Mg2NiMn3O8 [C2/m] / r²SCAN / ΔH_f -2.21 eV atom⁻¹
Ca7Gd2O10 [R-3m] / r²SCAN / ΔH_f -3.27 eV atom⁻¹
triclinic YCuW₂O₈ [P1̄] / r²SCAN / ΔH_f -2.46 eV atom⁻¹
LiCu2NbSe4 [I-4] / r²SCAN+rVV10 / ΔH_f -0.65 eV atom⁻¹
rhombohedral LuScFe₃Co [R3̄m] / r²SCAN / ΔH_f -0.20 eV atom⁻¹
triclinic InTaS₃I [P1̄] / r²SCAN+rVV10 / ΔH_f -0.81 eV atom⁻¹
hexagonal HfOsAs [P6̄2m] / r²SCAN / ΔH_f -0.62 eV atom⁻¹
cubic PCl₅ [P4̄3m] / r²SCAN+D4 / ΔH_f -0.78 eV atom⁻¹; vs measured: PCl5 (P4/n): formation enthalpy = -443.5 kJ/mol (298 K)
Sc2FeCoC2 [P42/mcm] / r²SCAN / ΔH_f -0.37 eV atom⁻¹
hexagonal LiMn₆Ge₄Sb₂ [P6/mmm] / r²SCAN / ΔH_f -0.07 eV atom⁻¹
orthorhombic LiCoF₄ [Pnc2] / r²SCAN+U / ΔH_f -2.52 eV atom⁻¹
monoclinic PrCu₂O₄ [C2/c] / GGA-PBE / ΔH_f -1.58 eV atom⁻¹
trigonal LiCu₂S₂ [P3m1] / r²SCAN / ΔH_f -0.61 eV atom⁻¹
orthorhombic NaMn₄SbSe₃ [Imm2] / r²SCAN / ΔH_f -0.70 eV atom⁻¹
orthorhombic KFeTeO₆ [Imma] / r²SCAN+rVV10 / ΔH_f -1.35 eV atom⁻¹
NaFe2O3 [P-1] / r²SCAN / ΔH_f -1.61 eV atom⁻¹